Computed values

compound	space group	method	bulk modulus [GPa]
Ge5SiP6	Cm	PET-OMat-S+D3(BJ) (machine-learned potential)	46
orthorhombic intermetallic TaW3Mo2	No. 38	EAM (force field)	276
monoclinic intermetallic Ru4Co2Cu2Al7	No. 8	SevenNet-l3i5 (machine-learned potential)	170
CoCu	P-6m2	GGA-PBEsol	205
monoclinic Si3GeC2O4	No. 5	PBE+D3(BJ)	73
rock-salt YP	Fm-3m	WC	92
tetragonal intermetallic CsRb3Au4	No. 123	GGA-PBE	11
monoclinic CsGeBr2Cl	No. 8	PET-OMat-S (machine-learned potential)	8